Crystal	Symmetry	System	Functional	Remark	Result
wurtzite AlN	P63mc	W on Al's site, net spin 3 μB at charge 0 and 4 μB at charge -1	HSE	the spin is unsure; such barriers missed their lab check, and real ones can be far lower	Eb,n (classical, CC diagram, q = 0 before capture) 0.08 eV; ΔEb for e⁻ capture (Marcus), initial charge state 0 0.02 eV
beta-silicon nitride	-	C_Si-Ti_Si complex, net spin 1 μB at charge -1 and 0 μB at charge -2, in a metastable form at charge -1	HSE	the spin is unsure; a lower electronic state was found; such barriers missed their lab check, and real ones can be far lower	Eb,n (classical, CC diagram, q = -1 before capture) 0.37 eV; ΔEb for e⁻ capture (Marcus), initial charge state -1 0.21 eV; Marcus barrier for valence-band hole capture by the -2 charge state 0.74 eV
hexagonal gallium(III) nitride	-	O_N-v_N complex, net spin 0 μB at charge +2 and 1 μB at charge +1, in a metastable form at charge +2	DD-r2SCAN	the pair isn't bound at some charges; from an extrapolated curve; such barriers missed their lab check, and real ones can be far lower	Eb,n (classical, CC diagram, q = +2 before capture) 0.04 eV
4H-silicon carbide	P6₃mc, No. 186	Mg_Si-Si_C complex, on the hexagonal site of Si and the quasi-cubic site of C, net spin 2 μB at charge +2 and 1 μB at charge +1, in a metastable form at charge +2	HISS	it has rearranged away from the named sites; one charge is never the lowest (negative U); from an extrapolated curve; such barriers missed their lab check, and real ones can be far lower	Eb,n (classical, CC diagram, q = +2 before capture) 1.63 eV
baddeleyite (zirconium dioxide)	-	Cᵢ, net spin 1 μB at charge +1 and 0 μB at charge 0	HISS	one charge is never the lowest (negative U); such barriers missed their lab check, and real ones can be far lower	Eb,n (classical, CC diagram, q = +1 before capture) 0.02 eV; ΔEb for e⁻ capture (Marcus), initial charge state +1 0.02 eV
α-quartz silicon dioxide	-	F_O-Sn_Si complex, net spin 0 μB at charge +1 and 1 μB at charge 0, in a metastable form at charge +1	HISS	it has rearranged away from the named sites; one vibration describes it poorly; such barriers missed their lab check, and real ones can be far lower	Eb,n (classical, CC diagram, q = +1 before capture) 1.71 eV; ΔEb for e⁻ capture (Marcus), initial charge state +1 0.55 eV; classical hole-capture energy barrier from the crossing of the configuration-coordinate curves, initial charge 0 1.97 eV; Marcus barrier for valence-band hole capture by the 0 charge state 0.62 eV
monoclinic hafnia	P2₁/c, No. 14	N_O-v_O complex, on the O site with 4 Hf neighbours at a mean 2.20 Å and the O site with 4 Hf neighbours at a mean 2.20 Å, net spin 0 μB at charge -1 and 1 μB at charge -2, in a metastable form at charge -2	r²SCAN	the pair isn't bound at some charges; one charge would lose its carrier to a band; such barriers missed their lab check, and real ones can be far lower	Eb,n (classical, CC diagram, q = -1 before capture) 0.27 eV
rhombohedral perovskite LAO	-	Mg_Al, net spin 3 μB at charge +2 and 2 μB at charge +1	DD-r2SCAN	from an extrapolated curve; such barriers missed their lab check, and real ones can be far lower	classical hole-capture energy barrier from the crossing of the configuration-coordinate curves, initial charge +1 0.05 eV; Marcus barrier for valence-band hole capture by the +1 charge state 0.09 eV
β-gallium(III) oxide	C2/m, No. 12	Hᵢ-Oᵢ complex, net spin 0 μB at charge +1 and 1 μB at charge 0	HISS	a lower electronic state was found; one charge is never the lowest (negative U); one vibration describes it poorly; the host also self-traps holes; such barriers missed their lab check, and real ones can be far lower	classical hole-capture energy barrier from the crossing of the configuration-coordinate curves, initial charge 0 0.00 eV
theta-aluminum oxide	-	Hᵢ, net spin 0 μB at charge +1 and 1 μB at charge 0	r²SCAN	one charge is never the lowest (negative U); such barriers missed their lab check, and real ones can be far lower	classical hole-capture energy barrier from the crossing of the configuration-coordinate curves, initial charge 0 0.02 eV